Computed values

[ωB97M-V//ωB97X-D3(BJ)] the gas-phase dissociative electron attachment e⁻ + Nb(NtBu)Br → NbBr⁻ + NtBu (remark: not checked against measurements; a ground state's spin is unsure): thermochemical threshold energy at 0 K = 4.19 eV
[PBEsol on rescaled r2SCAN geometries] MoP (P-6m2), free-standing 3.98 nm thick (0001) film, 25 atomic layers, symmetric Mo termination: density of states at the Fermi level = 0.482 states/(eV atom)
[r2SCAN + Boltzmann transport with a constant mean free path] AlAu2Zr3 (Fd-3m), r2SCAN-relaxed structure (remark: not checked against measurements): transverse orbital magnetoresistance Δρ/ρ (averaged over three axes, with field times mean free path at 100 T nm) = 7.2 %, transverse orbital magnetoresistance Δρ/ρ (averaged over three axes, with field times mean free path at 1000 T nm) = 120 %, longitudinal orbital magnetoresistance Δρ/ρ (averaged over three axes, with field times mean free path at 100 T nm) = 4.4 %, longitudinal orbital magnetoresistance Δρ/ρ (averaged over three axes, with field times mean free path at 1000 T nm) = 53 %
[HISS] a Si dangling bond (backed by three O) near the interface of SiO2 on Si0.75Ge0.25(001) strained to Si, 3.6 Å into the amorphous SiO2 from interface 2, total charge 0, reaction: Si-H + H′2 → Si-H′ + HH′ (remark: one path at one site in one model; the same calculation in HSE06 missed its lab check): forward barrier = 2.52 eV, reverse barrier = 2.85 eV, reaction energy (final less initial state) = -0.33 eV
[rev-vdW-DF2//r2SCAN+rVV10] Cu(111) (clean surface), reaction [C6H6N]* + Hf(OiPr)4 → OiPr* + [C6H6N]Hf(OiPr)3 (Hf(OiPr)4 = tetraisopropoxohafnium) at a full inhibitor layer of aniline (bound by aniline → C6H6N* + ½ H2; 5.4 per nm²), slab cell with a surface area of 1.48 nm² (remark: not checked against measurements; a surface atom is drawn up, over an unknown barrier): reaction energy (from the separated reactants to the adsorbed products) = 0.69 eV, reaction energy (from the separated reactants to the separated products) = 2.14 eV
[r2SCAN+rVV10] cristobalite-like GeSe2 (I-42d), Ta on Ge's site: distance from the Ta atom to its nearest neighbour, Se (charge +1) = 2.42 Å, displacement of the Ta atom from the lattice site (charge +1) = 0.02 Å, distance from the Ta atom to its nearest neighbour, Se (charge 0) = 2.44 Å, displacement of the Ta atom from the lattice site (charge 0) = 0.01 Å, distance from the Ta atom to its nearest neighbour, Se (charge -1) = 2.46 Å, displacement of the Ta atom from the lattice site (charge -1) = 0.37 Å
[harmonic transition-state theory on optB88-vdW//rev-vdW-DF2] splitting of Al(CH3)F* into AlF* and CH3* on Al-terminated γ-TiAl(110) (remark: the same calculation in rev-vdW-DF2 missed its lab check on barriers; only an estimate, as no saddle converged): log10 of the forward rate constant in s⁻¹ (200 °C) = 6.9, log10 of the forward rate constant in s⁻¹ (300 °C) = 7.8, log10 of the forward rate constant in s⁻¹ (400 °C) = 8.5, log10 of the backward rate constant in s⁻¹ (300 °C, per site at unit coverages) = 12.0
[HSE06-D3(BJ)//r2SCAN+rVV10 with a ωB97M-V cluster correction] dimer-reconstructed Si(100)-(2×1) surface with each dimer atom capped by one Cl, etch step (*Ge)SiCl3 + Cl(g) → *Ge• + SiCl4(g) (Cl• breaking the last Si-Ge back bond, from the Si side; once the site has reacted with 2 Cl2; Ge in place of three of the site's Si neighbours), A = 1.18 nm² per surface cell (remark: r2SCAN+rVV10 missed its lab check on barriers; a lower path may exist; includes the strain of a crowded layer; other bonds change too; semilocal DFT tends to lower or remove radicals' barriers): reverse barrier (from the adsorbed products) = 5.23 eV